DFT-LDA gives In2Sc3GaN6 (Pm, no. 6) an average electron effective mass of 0.25 m_0.